DFT results

hybrid DFT (HSE06) gives SnCoCa in P4/nmm a net spin moment of 0.63 μB per atom.

DFT-PBEsol gives VPd2Au in Fmmm a net spin moment of 0.00 μB per atom.

DFT-PBEsol predicts that AuCo2Hf in P4/mmm has a net spin moment of 0.22 μB per atom.

DFT-PBEsol predicts that Al3Rh2Mn in P4/mmm (ε_biax = -0.75% in the (001) plane) has a net spin moment of 0.28 μB per atom.